Calculated properties

Calculations on the yttrium scandium indium nitride YScIn2N4 [I-4m2] ((001)-plane biaxial strain: +4.5%, cell clamped out of plane) with SevenNet-l3i5 (machine-learned potential) yield an energy difference ΔE with respect to the unstrained lattice of 50.50 meV per atom and a half-trace of the in-plane stress tensor (compression negative) of 11.99 GPa. Calculations on the magnesium zinc oxide Mg5ZnO6 [P-6m2] (-1% (11-20) biaxial strain) with rigid-ion Morse (force field) yield an energy difference ΔE with respect to the unstrained lattice of 1.008 meV per atom and a half-trace of the in-plane stress tensor (compression negative) of -1.435 GPa.